## RbCuBr3 (space group I4/mmm)
r²SCAN+rVV10 results
shear modulus: 7.5 GPa
Young's modulus: 20.1 GPa
Poisson ratio: 0.34
density: 4.64 g/cm³
hydrostatic bulk modulus: 19.9 GPa
universal anisotropy index: 5.2

## La4CBi2 (space group I4/mmm)
r²SCAN+rVV10 results
shear modulus: 22.8 GPa
Young's modulus: 60.4 GPa
Poisson ratio: 0.32
density: 7.41 g/cm³
hydrostatic bulk modulus: 56.0 GPa
universal anisotropy index: 2.6